formula, symmetry, method, volume per atom [Å³ per atom]
GaAlAu₂Se₄, "I4̄, #82", HSE06, 24.4